Q: What does MACE-MPA-0 (machine-learned potential) give for Mn2Cr6Co (Immm)?
A: The volume is 11.6 A^3/atom.